Computed values

Compound	Symmetry	System	Method	Result
EuTe	F$\bar{4}$3m	-	r2SCAN+U, with Eu²⁺ and U = 5 eV	position of the lowest unoccupied 4f level (r2SCAN+U) 10.3 eV; top of the occupied 4f states (r2SCAN+U) -0.1 eV
CaAc2HfO6	R3	-	HSE06	calculated energy band gap 5.7 eV
Co$_{5}$Li$_{3}$O$_{10}$	C2/m	-	r2SCAN+U	calculated energy band gap 1.3 eV
InSiI5	P21/m	-	r2SCAN	formation energy from the elements -0.5 eV/atom
GaMnCr$_{4}$Si$_{2}$	I4/mcm	double counting: fixed, kelvin: 600	PBEsol+DMFT at 600 K with a fixed double counting	share of the density of states projected onto magnetic ions at the poorer gap edge in dynamical mean-field theory (0 if there is no gap or a wide band sets it) 0.0 %
SrMnP2	Amm2	-	r2SCAN	atomic volume 22 A^3/atom
SrMg2FeH8	P-3m1	-	r2SCAN	bulk modulus 58 GPa; modulus of elasticity in shear 48 GPa; Young's modulus of elasticity 113 GPa
HfLu$_{2}$CaO$_{6}$	P2$_{1}$	-	r2SCAN with spin-orbit coupling	r2SCAN Rashba coefficient α$_{R}$ at the CBM 0.14 eV Å; uniaxial spin fraction at the CB edge (r2SCAN) 93 %; overall single-axis fraction of the CBM spin texture (r2SCAN) 92 %; valley splitting at the valence band maximum (r2SCAN) 0.000 meV
AuCsS$_{3}$	P2$_{1}$/c	-	PBEsol	total magnetic moment per atom 0.0 Bohr magnetons per atom
TaHf$_{2}$B$_{4}$N	P6$_{3}$/mmc	-	r2SCAN	total magnetic moment per atom 0.0 Bohr magnetons per atom
BiPtSb	P2$_{1}$3	-	r2SCAN	formation energy from the elements -0.4 eV/atom
defect chalcopyrite CdGa2Te4	I-4	-	HSE06	calculated smallest direct band-gap energy E$_{g}$,dir 1.86 eV
3R-MoSeS	R3m	-	HSE06	calculated smallest direct band-gap energy E$_{g}$,dir 2.02 eV
Ni$_{3}$Rb$_{2}$Se$_{4}$	Fmmm	-	r2SCAN+rVV10	mass density 5.10 g/cm³; formation energy with respect to competing phases -47 meV/atom; cohesion energy 3.77 eV/atom
TcMn$_{2}$NiO$_{6}$	P2$_{1}$/c	-	r2SCAN+U	maximum local moment m$_{max}$ 3.98 μB; J$_{s}$ 1.02 T; abs((N_↑ − N_↓)/(N_↑ + N_↓)) at E$_{F}$ 100 %; energy of the lowest non-ferromagnetic order relative to the ferromagnetic state -17 meV per magnetic atom
Mn$_{2}$Ni$_{2}$Sr$_{4}$O$_{11}$	R$\bar{3}$m	-	r2SCAN	formation energy with respect to competing phases 77 meV/atom